Formula; Symmetry; Functional; Formation enthalpy [eV per atom]
RhTe4; P21/c, #14; r²SCAN; -0.24